First-principles data

At the rev-vdW-DF2 level, VSn2TaTe5Se3 (Pm) shows a near-Fermi-level density of states (DOS, window half-width ≈ 0.4 eV) of 0.530 states/eV per atom. According to rev-vdW-DF2, V6TeSe3 (Amm2) (remark: doubtful: it relaxed to a cell whose proportions differ from the given one's by over 8%) has a near-Fermi-level density of states (DOS, window half-width ≈ 0.4 eV) of 0.773 states/eV per atom and an E_mix (ref. V3Te2 and V3Se2, both I4/mmm) of 4.371 meV/atom. At the DFT-HSE06 level, Pt2NiCuAl6 (P3m1) shows a near-Fermi-level density of states (DOS, window half-width ≈ 0.4 eV) of 0.171 states/eV per atom. At the DFT-r2SCAN level, Zn substituting for Si in Hf3Si2 (P4/mbm) (1 in 12) shows a near-Fermi-level density of states (DOS, window half-width ≈ 0.4 eV) of 0.643 states/eV per atom. At the SOGGA level, a neutral Co vacancy (site 1 of 5) in Co7Ge (Pmm2) (32-atom cell) shows a near-Fermi-level density of states (DOS, window half-width ≈ 0.4 eV) of 1.173 states/eV per atom, a spin polarization near EF of -59.97 %, a net magnetic moment of the simulation cell (spin only) of 40.04 μ_B and a highest spin magnetic moment among all atomic sites of 1.679 μ_B. According to DFT-r2SCAN, a neutral N interstitial in TiTaAl4 (Cmcm) (36-atom cell) has a near-Fermi-level density of states (DOS, window half-width ≈ 0.4 eV) of 0.424 states/eV per atom. According to DFT-PBEsol, Fe5Al8 (I-43m) has a near-Fermi-level density of states (DOS, window half-width ≈ 0.4 eV) of 0.536 states/eV per atom, a spin polarization near EF of -49.70 % and a highest spin magnetic moment among all atomic sites of 1.821 μ_B. At the DFT-r2SCAN level, Ni4Co2AuIn3 (Pm) shows a near-Fermi-level density of states (DOS, window half-width ≈ 0.4 eV) of 0.654 states/eV per atom, a spin polarization near EF of -31.08 %, a highest spin magnetic moment among all atomic sites of 2.128 μ_B and an E_mix (ref. Ni4Au3In3 and Ni4Co3In3, both P2/m) of -10.04 meV/atom. At the DFT-r2SCAN level, Nb incorporated on the Ta sublattice in Ta3Mn (Pm-3n) (on 1 of 24 sublattice sites) shows a near-Fermi-level density of states (DOS, window half-width ≈ 0.4 eV) of 1.004 states/eV per atom. At the DFT-HSE06 level, a neutral Al-on-Co antisite in IrCo2Al3 (P4/mmm) (24-site supercell) shows a near-Fermi-level density of states (DOS, window half-width ≈ 0.4 eV) of 0.190 states/eV per atom, a spin polarization near EF of 10.85 %, a net magnetic moment of the simulation cell (spin only) of 4.917 μ_B and a highest spin magnetic moment among all atomic sites of 1.111 μ_B. At the DFT-PBEsol level, Ni9Ga3B2C (P-3m1) shows a near-Fermi-level density of states (DOS, window half-width ≈ 0.4 eV) of 0.555 states/eV per atom. At the DFT-PBEsol level, a neutral F interstitial defect in GeSi7C7Sn (Pmm2) (32-site supercell) shows a near-Fermi-level density of states (DOS, window half-width ≈ 0.4 eV) of 0.066 states/eV per atom. At the DFT-HSE06 level, a neutral Ni-on-Cu antisite in Ru2NiCu (P2/m) (32-site supercell) shows a near-Fermi-level density of states (DOS, window half-width ≈ 0.4 eV) of 0.828 states/eV per atom. According to BEEF-vdW, Ca2Mg10AlGa3 (C2) has a near-Fermi-level density of states (DOS, window half-width ≈ 0.4 eV) of 0.385 states/eV per atom. At the DFT-r2SCAN level, AuAl (Cmcm) shows a near-Fermi-level density of states (DOS, window half-width ≈ 0.4 eV) of 0.237 states/eV per atom. According to DFT-r2SCAN, Bi incorporated on the Sb sublattice in PtSbSe (P213) (on 1 of 16 sublattice sites) has a near-Fermi-level density of states (DOS, window half-width ≈ 0.4 eV) of 0.395 states/eV per atom. According to DFT-PBEsol, a neutral Ag vacancy (site 1 of 3) in Ag5Al (Cmmm) (36-atom cell) (remark: doubtful) has a near-Fermi-level density of states (DOS, window half-width ≈ 0.4 eV) of 0.307 states/eV per atom. At the HISS level, In3SbTe2 (P-3m1) shows a near-Fermi-level density of states (DOS, window half-width ≈ 0.4 eV) of 0.257 states/eV per atom. According to DFT-PBEsol, SrZn2GaGe (Fmm2) has a near-Fermi-level density of states (DOS, window half-width ≈ 0.4 eV) of 0.240 states/eV per atom. According to r2SCAN-L, Ta4AlC3 MAX phase has a near-Fermi-level density of states (DOS, window half-width ≈ 0.4 eV) of 0.320 states/eV per atom. At the AM05 level, Nb incorporated on the W sublattice in B2 W0.5Mo0.5 (25% Nb doping) shows a near-Fermi-level density of states (DOS, window half-width ≈ 0.4 eV) of 0.505 states/eV per atom. At the WC level, La8Rh5Co (I-4) shows a near-Fermi-level density of states (DOS, window half-width ≈ 0.4 eV) of 0.601 states/eV per atom. According to r2SCAN+SOC, Fe incorporated on the Ni sublattice in YbNi2B2C (I4/mmm) (25% Fe doping) (remark: doubtful: the average over energy may be far from the value at the Fermi level itself, and can even change the other way) has a near-Fermi-level density of states (DOS, window half-width ≈ 0.4 eV) of 1.608 states/eV per atom. According to r2SCAN+SOC, a neutral Cu-on-Zr antisite in Zr4NiCu (P4/mcc) (24-site supercell) has a near-Fermi-level density of states (DOS, window half-width ≈ 0.4 eV) of 1.053 states/eV per atom.